With DFT-LDA, we obtain for the (101̄0) Ti₃CN₂ surface in P3̄m1 (film 5.2 angstroms in thickness) (remark: doubtful: it includes the strain energy of another functional's geometry) a surface energy of 3.7 J/m2.